Calculated properties

Compound  Functional  Remark  Result
isolated B adatom on clean Ta-terminated θ-TaN(0001)  transition-state theory on rev-vdW-DF2  the same calculation in r2SCAN+rVV10 missed its lab check on barriers  jump rate per path along the easiest diffusion direction at 25 °C 300 s⁻¹; jump rate per path along the easiest diffusion direction at 100 °C 40000 s⁻¹; jump rate per path along the easiest diffusion direction at 250 °C 1.1e+07 s⁻¹; jump rate per path along the easiest diffusion direction at 400 °C 2.3e+08 s⁻¹
heterogeneous reaction TiBr4(gas) + 2 SiCl4(gas) + 6 H2(gas) → TiSi2(solid) + 4 HBr(gas) + 8 HCl(gas)  rev-vdW-DF2  this method missed its lab check, putting depositions too far uphill  ΔE_rxn (electronic) 9.12 eV; reaction free energy at 200 °C with each gas at 1 bar 6.78 eV; reaction free energy at 300 °C with each gas at 1 bar 6.30 eV; reaction free energy at 400 °C with each gas at 1 bar 5.83 eV